r2SCAN predicts that the (100) surface of Rb2MnHgCl6 (Fm-3m) (10.8 Å film) (remark: not the ground state) has a conduction band minimum below the vacuum level of 4.92 eV. TASK predicts that CrRu3 (Imm2) has a density of electronic states g(E) within roughly 0.2 eV on either side of the Fermi level of 0.949 states/eV per atom and an average v_F of 4.344 10⁵ m/s.